Simulation summary

Compound  Symmetry  Method  low-frequency dielectric constant
rhombohedral Li$_{2}$TlAsI$_{6}$  R$\bar{3}$  PBEsol  17.4
KRb3AuICl2  Pm, #6  r2SCAN  5.4